Computed values

We ran r2SCAN+rVV10 on Zr3C2Bi [P63/mmc] and found that its density is 8.39 g/cm3, its E_hull (compound itself excluded from the hull) is -16 meV per atom, its energy of cohesion is 6.85 eV per atom and its N(EF) is 0.31 per eV per atom.

We ran r2SCAN+rVV10 on BeGeAs2 [#122] and found that its density is 4.90 g/cm3, its E_hull (compound itself excluded from the hull) is -66 meV per atom and its energy of cohesion is 3.76 eV per atom.

We ran r2SCAN+rVV10 on CaCu2SiTe3S [#8] and found that its density is 4.92 g/cm3, its E_hull (compound itself excluded from the hull) is 118 meV per atom and its energy of cohesion is 3.81 eV per atom.

Experimentally, TiNiSn (F-43m) has a density of 7.14 g/cm³ (AgAsMg type, powder, X-ray density). When half-Heusler titanium nickel stannide [#216] is calculated with r2SCAN+rVV10, the density is 7.33 g/cm3, the E_hull (compound itself excluded from the hull) is -139 meV per atom and the energy of cohesion is 5.00 eV per atom.

We ran r2SCAN on BaAlGe [#187] and found that its density is 4.61 g/cm3, its E_hull (compound itself excluded from the hull) is -22 meV per atom, its energy of cohesion is 3.74 eV per atom and its N(EF) is 0.46 per eV per atom.

When Zr4CoGa3 [#25] is calculated with r2SCAN, the density is 7.04 g/cm3, the E_hull (compound itself excluded from the hull) is 70 meV per atom, the energy of cohesion is 5.05 eV per atom and the N(EF) is 0.65 per eV per atom.

Experiment gives SnSb (Fm-3m) a density of 6.94 g/cm³ (B1). When NaCl-type tin antimonide is calculated with r2SCAN, the density is 6.91 g/cm3, the energy of cohesion is 2.88 eV per atom and the N(EF) is 0.38 per eV per atom.

We ran r2SCAN+rVV10 on SrBi2 [#12] and found that its density is 7.58 g/cm3, its E_hull (compound itself excluded from the hull) is 114 meV per atom, its energy of cohesion is 2.96 eV per atom and its N(EF) is 0.37 per eV per atom.